First-principles data

* cubic Ac$_2$O$_6$Se in Fm$\bar{3}$m: r²SCAN energy offset between the first and second valence bands 0.00 eV